Q: What does HSE06 give for orthorhombic ScBiSe3 (Pnma)?
A: The magnetization M is 0.0 μ_B/atom.

Q: What does r2SCAN give for Cd4ZnO5 (R3m)?
A: The bulk modulus B is 111 GPa.

Q: What does r2SCAN give for gamma-TeO2?
A: The stabilization energy due to electron self-trapping is 0.62 eV and the energy of the self-trapped electron level below the conduction band edge is 2.09 eV.

Task: estimate the r2SCANh result for Al2AsP (P-4m2).
Answer: calculated band gap 2.0 eV

Q: What does r2SCAN give for tetragonal TaTi4C5 (I4/mmm)?
A: The bulk modulus B is 279 GPa.

Task: estimate the r2SCAN result for a (310) slab of monoclinic GaRuCo4 (C2/m).
Answer: WF 4.8 eV

Task: estimate the r2SCAN+rVV10 result for orthorhombic Sb5Se (Imm2).
Answer: elongation of the equilibrium morphology 1.02, flatness of the minimum-surface-energy crystal shape 1.024, area fraction of the dominant facet family in the Wulff shape 19 %, average surface energy γ_avg of the Wulff particle 0.37 J/m², formation energy of a 5-nanometer particle 0.099 eV atom⁻¹ and sphericity of the Wulff shape 0.96

Q: What does r2SCAN give for a (10-1) slab of monoclinic Zr3ON (C2/m)?
A: The surface energy σ is 1.5 J/m².

Q: What does r2SCAN+D4 give for rhombohedral As8Te3 (R-3m)?
A: The ρ is 6.03 g/cm3, the E_compound − E_competing phases is 48 meV per atom and the density of states at the Fermi level is 0.08 per eV per atom.

Task: estimate the r2SCAN result for a dilute V solute in Ta4NbC4 (I4/m).
Answer: enthalpy of dissolution per V atom -0.35 eV, vanadium solution energy E_sol at saturation 0.22 eV and relaxation volume of the V solute -2.6 Å^3

Task: estimate the r2SCAN result for tetragonal AgBS2 (I-42d).
Answer: V/N 16 Å³/atom

Q: What does r2SCAN give for a (010) slab of orthorhombic PtCuBiS2 (Cmc21)?
A: The WF is 5.3 eV.

Task: estimate the r2SCAN result for hexagonal ZrHf3N4 (P63/mmc).
Answer: ρ 12.08 g/cm3, E_compound − E_competing phases 30 meV per atom, E_coh 7.41 eV atom⁻¹ and density of states at the Fermi level 0.21 per eV per atom

Q: What does r2SCAN give for ScMg12 (I4/mmm)?
A: The magnetization M is 0.0 μ_B/atom.

Q: What does the study of adsorption in HSE06 (starting from r2SCAN's structures) give for a (100) slab of tetragonal HfSrO3 (I4/mcm)?
A: The NH3 adsorption energy (HSE06) is -1.16 eV.

Task: estimate the r2SCAN+rVV10 result for orthorhombic GaTa (Cmcm).
Answer: magnetization M 0.0 μ_B/atom